First-principles data

* Si(110), with one H on each top Si atom, reaction Si-H* + RuCp2 → Si-Ru(C5H5)* + CpH (RuCp2 = bis(cyclopentadienyl)ruthenium), 1.25 nm² cell: rev-vdW-DF2//r2SCAN+rVV10 (remark: r2SCAN+rVV10 missed its lab check on barriers) activation barrier from the adsorbed state 2.28 eV, apparent activation energy relative to the separated reactants 1.87 eV
* bare Ru(0001), reaction Mn(EtCp)2 → Mn(EtCp)* + EtCp* (Mn(EtCp)2 = bis(ethylcyclopentadienyl)manganese), 1.01 nm² cell: r2SCAN+rVV10 (remark: this method missed its lab check on barriers; crowded by its periodic images; from a constrained structure, not a true saddle; the adsorbed molecule has a nearly broken bond) activation barrier from the adsorbed state 0.68 eV
* OH-terminated amorphous HfO2 (6.7 OH nm⁻²), reaction C6H6N* + H2O → aniline + OH* at a full inhibitor layer of aniline (bound by aniline + OH* → C6H6N* + H2O; 4.2 per nm²), 1.19 nm² cell: ωB97M-V//r2SCAN+rVV10 (remark: r2SCAN+rVV10 missed its lab check on layers' densities and losses; a higher saddle may lie on the way; one patch of a glass that a learned potential made) activation barrier from the adsorbed state 0.73 eV, apparent activation energy relative to the separated reactants -0.27 eV
* pristine TiN(100), reaction C12H28NSi* → CH3* + C11H25NSi* at a full inhibitor layer of (dimethylamino)dimethyl(octyl)silane (bound by SiMe2(nOct)(NMe2) → SiC12H28N* + ½ H2; 1.1 per nm²), 1.78 nm² cell: optB88-vdW//r2SCAN+rVV10 (remark: r2SCAN+rVV10 missed its lab check on layers' densities and losses; a higher saddle may lie on the way; the saddle may be that of another motion) activation energy barrier 1.91 eV